LAK on r2SCAN geometries predicts that an O atom (bonded to 1 Ga and 3 Zn at 1.92 to 2.06 Å) in amorphous Ga-Zn-O with Ga:Zn = 1:2 (defect-free, quenched sample 3) (remark: such values missed their lab check; a learned potential made the glass) has a ¹⁷O NMR quadrupolar coupling parameter C_Q of -1.98 MHz. r²SCAN predicts that an O atom (bonded to 3 In and 1 Ga; 3.91 Å from the defect) at an O vacancy (charge +2; the missing O was bonded to 3 In and 1 Ga; nearest metals Ga at 2.3 Å, In at 2.3 Å, In at 2.4 Å, In at 2.7 Å and Ga at 2.9 Å) in amorphous In-Ga-O with In:Ga = 1:2 (remark: such values missed their lab check; a learned potential made the glass) has a ¹⁷O NMR quadrupolar coupling parameter C_Q of -3.11 MHz and an asymmetry ηQ of the quadrupole coupling tensor of 0.82. LAK on r2SCAN geometries gives an O atom (bonded to 1 In and 2 Ga at 1.84 to 2.08 Å) in amorphous In-Ga-O with In:Ga = 1:5 (defect-free, quenched sample 3) (remark: such values missed their lab check; a learned potential made the glass) a ¹⁷O NMR quadrupolar coupling parameter C_Q of 4.23 MHz. HSE06 on r2SCAN geometries gives an O atom (bonded to 3 Ga; 3.20 Å from the defect) at interstitial H (charge +1; as a hydroxyl; nearest metals Zn at 2.3 Å, Zn at 2.6 Å, In at 2.7 Å, Ga at 2.7 Å and Zn at 2.7 Å) in amorphous InGaZnO4 (cooled at 270 K/ps) (remark: such values missed their lab check; a learned potential made the glass) a ¹⁷O NMR quadrupolar coupling parameter C_Q of 4.19 MHz. LAK on r2SCAN geometries gives an O atom (bonded to 2 In and 2 Zn; 3.12 Å from the defect) at an O vacancy with one H 3.7 Å away (charge -1; as H on metal; the missing O was bonded to 1 In and 2 Zn; the metals nearest to the vacant site are Zn at 1.7 Å, In at 1.8 Å, Zn at 1.8 Å, Zn at 3.0 Å and In at 3.4 Å) in amorphous In-Zn-O with In:Zn = 2:1 (remark: such values missed their lab check; a learned potential made the glass; it may ionize in a larger cell; metals trap two of the electrons, and in HSE06 such forms are almost never as stable as charge +1) a ¹⁷O NMR quadrupolar coupling parameter C_Q of -1.63 MHz. LAK on r2SCAN geometries predicts that an O atom (bonded to 1 In and 2 Ga; 3.07 Å from the defect) at an O vacancy holding two H (charge +2; as one H on metal and a hydroxyl; the missing O was bonded to 2 In, 1 Ga and 1 Zn; nearest metals Zn at 1.8 Å, Ga at 1.9 Å, In at 2.8 Å, In at 2.8 Å and In at 3.2 Å) in amorphous mixed oxide of indium, gallium and zinc in the atomic proportions 3:2:1 (remark: such values missed their lab check; a learned potential made the glass) has a ¹⁷O NMR quadrupolar coupling parameter C_Q of 5.90 MHz. LAK on r2SCAN geometries gives an O atom (bonded to 1 Ga and 3 Zn; 2.76 Å from the defect) at an O vacancy holding two H (charge 0; as one H on metal and a hydroxyl; the missing O was bonded to 2 In and 1 Ga; nearest metals Ga at 1.9 Å, In at 2.3 Å, In at 2.5 Å, Zn at 3.2 Å and Zn at 3.8 Å) in amorphous mixed oxide of indium, gallium and zinc in the atomic proportions 5:1:6 (remark: such values missed their lab check; a learned potential made the glass; it may ionize in a larger cell) a ¹⁷O NMR quadrupolar coupling parameter C_Q of 2.28 MHz. r2SCAN with semicore states gives an O atom (bonded to 1 In, 1 Ga and 2 Zn at 1.94 to 2.15 Å) in amorphous mixed oxide of indium, gallium and zinc in the atomic proportions 2:1:2 (defect-free, quenched sample 7) (remark: such values missed their lab check; a learned potential made the glass) a ¹⁷O NMR quadrupolar coupling parameter C_Q of 3.25 MHz. r²SCAN predicts that an O atom (of a hydroxyl; neighbours Zn at 2.01 Å (which has 4 O), Ga at 2.01 Å (5 O); H at 0.966 Å; 0.97 Å from the defect) at interstitial H (charge +1; as a hydroxyl; nearest metals Ga at 2.4 Å, Ga at 2.4 Å, Zn at 2.4 Å, Ga at 2.8 Å and Zn at 3.1 Å) in amorphous mixed oxide of indium, gallium and zinc in the atomic proportions 1:4:1 (remark: such values missed their lab check; a learned potential made the glass) has a ¹⁷O NMR quadrupolar coupling parameter C_Q of -6.07 MHz and an asymmetry ηQ of the quadrupole coupling tensor of 0.83. HSE06 on r2SCAN geometries gives an O atom (of a hydroxyl; neighbours Zn at 1.96 Å (which has 3 O), Zn at 2.13 Å (4 O), Zn at 2.25 Å (4 O); H at 0.984 Å; 0.98 Å from the defect) at an O vacancy holding two H (charge +2; as one H on metal and a hydroxyl; the missing O was bonded to 1 Ga and 2 Zn; nearest metals Ga at 1.7 Å, Zn at 2.1 Å, Zn at 2.1 Å, Zn at 2.9 Å and Zn at 3.8 Å) in amorphous Ga-Zn oxide (Ga:Zn = 1:1) (remark: such values missed their lab check; a learned potential made the glass) a ¹⁷O NMR quadrupolar coupling parameter C_Q of -4.83 MHz and an asymmetry ηQ of the quadrupole coupling tensor of 0.50. HSE06 on r2SCAN geometries gives an O atom (bonded to 2 In, 1 Ga and 1 Zn; 3.74 Å from the defect) at interstitial H (charge +1; as a hydroxyl; nearest metals In at 2.4 Å, In at 2.6 Å, In at 2.7 Å, Ga at 2.8 Å and Ga at 2.8 Å) in amorphous mixed oxide of indium, gallium and zinc in the atomic proportions 4:1:1 (remark: such values missed their lab check; a learned potential made the glass; includes a lasting rearrangement of the glass) a ¹⁷O NMR quadrupolar coupling parameter C_Q of 3.83 MHz. r²SCAN gives an O atom (bonded to 3 In; 2.77 Å from the defect) at interstitial H (charge -1; as H on metal; nearest metals In at 1.9 Å, In at 2.1 Å, In at 2.9 Å, In at 3.3 Å and In at 3.4 Å) in amorphous In2O3 (remark: such values missed their lab check; a learned potential made the glass; usually not the lowest form at this charge) a ¹⁷O NMR quadrupolar coupling parameter C_Q of 4.94 MHz and an asymmetry ηQ of the quadrupole coupling tensor of 0.50.